Simulation summary

zinc blende ZnS (space group F-43m), Sn_S by DD-RSH-CAM → no-phonon line energy for hole trapping by the defect in charge state 0 2.15 eV, E_rel (h⁺ capture at q = 0) 0.49 eV, mean energy of the phonons coupled to hole capture by a centre of charge 0 27 meV, lower limit of the Huang-Rhys parameter for hole capture at q = 0 18.0, classical activation energy for non-radiative capture of a hole by the defect with charge 0 1.42 eV, PL peak position for radiative hole capture by the 0 charge state 1.66 eV
α-cristobalite SiO2(101) slab terminated by 4.9 single Si–OH groups per nm² of surface, etch step (*O)ZrF3 + HF(g) → *OH + ZrF4(g) (HF breaking the last Zr-O back bond; once the site has reacted with 2 HF; Zr in place of the reacting Si atom; the site also has a dative bond to *OH), lateral cell size: 1.63 nm² by transition-state theory on r2SCAN+rVV10 (remark: this method missed its lab check on barriers; the products lie above the transition state; the saddle may be that of another motion) → log10 reaction rate (s⁻¹ per free site, from gas, 1 Torr, 25 °C) 0.5, log10 reaction rate (s⁻¹ per free site, from gas, 1 Torr, 250 °C) 1.1, log10 reaction rate (s⁻¹ per free site, from gas, 1 Torr, 600 °C) 1.5, log₁₀[k(25 °C)/s⁻¹] for reaction from the adsorbed complex 0.9, log₁₀[k(250 °C)/s⁻¹] for reaction from the adsorbed complex 5.5, log₁₀[k(600 °C)/s⁻¹] for reaction from the adsorbed complex 8.0
single Hf_ad on clean W2N(001) (β-Mo2N type, tetragonal) by rev-vdW-DF2 (remark: the same calculation in r2SCAN+rVV10 missed its lab check on barriers; the adatom is metastable, as it's lower once it enters or rearranges the surface; it may sink or react before it hops; the surface is metastable, as it has a lower form) → adatom migration barrier for hopping in the most favourable direction 0.997 eV
gaseous La(OMe)3, name: trimethoxolanthanum by binary-encounter-Bethe (BEB) theory on Hartree-Fock orbitals with an ωB97M-V threshold (remark: not checked against measurements) → electron-impact ionisation rate coefficient for Maxwellian electrons at kT = 2 eV 5.9e-16 m³/s, electron-impact ionisation rate coefficient for Maxwellian electrons at kT = 3 eV 4.3e-15 m³/s, electron-impact ionisation rate coefficient for Maxwellian electrons at kT = 5 eV 2.6e-14 m³/s
bare (111)-oriented nickel surface, ordered monolayer of the sulfonic acid C4H10O3S (R-SO3H → RSO3* + ½ H2, R = butyl) by BEEF-vdW on rev-vdW-DF2 geometries (remark: this kind of calculation missed its lab check) → grafting density σ with minimum energy per molecule (σ = 3.21, 3.85 or 4.81) 3.21 molecules/nm²
Si0.5Ge0.5(100), with OH on each dimer's Si and H on its Ge, on alternate sides of the row, band of the antisymmetric Mo-O stretch of O bonded to Mo (one mode per cell) at the reacting site after the step O-H* + MoO2Cl2 → O-MoO2Cl* + HCl, slab model with a cell area of 1.2 nm² by DFT-PBEsol (remark: one random arrangement of the alloy; the product may have lower forms) → harm. freq. 942 cm-1
rocksalt ZnO with 1 Zn replaced by Be in a supercell of 16 formula units, R3m symmetry, cell clamped at its zero-stress size and shape, pseudocubic a ≤ b ≤ c, single domain, T = 0 K by r2SCAN+rVV10 with PBEsol's Born charges and ε∞ (remark: this method missed its lab check) → smallest principal value of the zero-frequency dielectric tensor 21.4, intermediate principal static dielectric constant 22.1, largest principal component of the total (electronic + ionic) static dielectric tensor 22.1
reaction Rh(hfac)(CO)2* → Rh(CO)2* + hfac* on Rh(111) precovered with 10.2 Si per nm², 1.57 nm² cell, hfac: hexafluoroacetylacetonate by harmonic transition-state theory on RPBE//rev-vdW-DF2 (remark: the surface itself rearranges; may be too fast, as any rise to the separated fragments isn't counted) → log₁₀ of the forward rate constant k_f (s⁻¹) at 200 °C 11.3, log₁₀ of the forward rate constant k_f (s⁻¹) at 300 °C 11.6, log₁₀ of the forward rate constant k_f (s⁻¹) at 400 °C 11.8